Computed values

Hf3P (Cmcm), neutral Hf vacancy (10-fold site), 24-atom cell, Hf-rich by hybrid DFT (HSE06) (remark: doubtful: it includes the strain energy of another functional's geometry) -> formation energy E_f 3.17 eV
monoclinic cadmium indium gallium oxide CdInGaO4 (Cm), Ag incorporated on the Cd sublattice (AgCd), 1-in-4 replacement by PBEsol+D3(BJ) -> net spin magnetisation per cell 0.937 μB, largest local spin magnetic moment μ_spin 0.386 μB
rhombohedral Y-Fe-Al compound Y2Fe3Al (R-3m), neutral interstitial O atom (O_i), calculated in a cell of 24 atoms by hybrid DFT (HSE06) -> D(E) averaged from about 0.4 eV below to about 0.4 eV above EF 0.502 states/eV per atom, spin polarisation in the vicinity of the Fermi level -18.92 %, net spin magnetisation per cell 28.18 μB, largest local spin magnetic moment μ_spin 3.038 μB
cubic Pt-Zn compound PtZn7 (Fm-3m), Pd incorporated on the Pt sublattice (PdPt), dopant: Pd, 12.5% by DFT (r2SCAN) (remark: doubtful) -> D(E) averaged from about 0.4 eV below to about 0.4 eV above EF 0.223 states/eV per atom
TeAsI (P21/m) by rMS-RPBEl (remark: doubtful: it includes the strain energy of another functional's geometry) -> enthalpy of formation -0.09 eV per atom
La2Ag2O5 (C2/m), (100) surface, 12.3 Å film by SevenNet-0 (machine-learned potential) -> E_surf 0.48 J m-2
tetragonal sodium mercury selenide Na2HgSe2 (I4/mmm) by DFT (PBEsol) -> theoretical width of the largest electronic gap close to EF 1.023 eV, theoretical gap between the highest occupied and lowest unoccupied levels 1.023 eV
trigonal Hf1 Pt2 S2 Se4 (P3m1), neutral Se-site vacancy (VSe) (site 3 of 4), calculated in a cell of 36 atoms by rVV10 -> D(E) averaged from about 0.4 eV below to about 0.4 eV above EF 0.238 states/eV per atom
rhombohedral magnesium molybdenum oxide Mg3MoO6 (R3), Sb incorporated on the Mg sublattice (SbMg) (site 1 of 3), 1-in-21 replacement by hybrid DFT (HSE06) -> theoretical width of the largest electronic gap close to EF 2.017 eV, theoretical gap between the highest occupied and lowest unoccupied levels 1.728 eV, net spin magnetisation per cell 3 μB, largest local spin magnetic moment μ_spin 0.809 μB
tetragonal Sc-Ru-Al compound ScRuAl5 (P4/mmm), Au incorporated on the Ru sublattice (AuRu), 1-in-4 replacement by DFT (PBEsol) (remark: doubtful) -> substitution energy 0.61 eV
FeAlSi (I4mm) by DFT (LDA) -> D(E) averaged from about 0.4 eV below to about 0.4 eV above EF 0.384 states/eV per atom, spin polarisation in the vicinity of the Fermi level -8.86 %, largest local spin magnetic moment μ_spin 1.041 μB
orthorhombic Al1 As2 Ga3 Sb2 (Amm2) by hybrid DFT (HSE06) -> mass per unit volume 4.788 g/cm³, avg. NN distance rNN 2.516 Å, a-axis length 4.184 Å, cell parameter along the b axis 10.01 Å, lattice parameter c 10.42 Å, average distance between Al and its 4 nearest neighbours 2.551 Å
TiSn2TaSe8 (C2/m), neutral Se vacancy (site 1 of 4), 24-atom cell by r²SCAN+SOC -> D(E) averaged from about 0.4 eV below to about 0.4 eV above EF 0.357 states/eV per atom
CsKMnCl4Br2 (I-4m2) by hybrid DFT (HSE06) -> net magnetization 0.33 μ_B/atom
monoclinic hafnium titanium niobium silicide Hf2TiNbSi8 (Pm), Sc incorporated on the Hf sublattice (ScHf) (site 1 of 2), 1-in-4 replacement by MACE-MPA-0 (machine-learned potential) -> substitution energy 0.05 eV
GaAl3As2Sb2 (Cm) by DFT (PBEsol) -> bulk modulus K 61 GPa